Computed values

* sillenite Bi12GeO20, r2SCAN-optimized structure: DFT-PBEsol (remark: on the structure from r²SCAN) electronic permittivity 6.29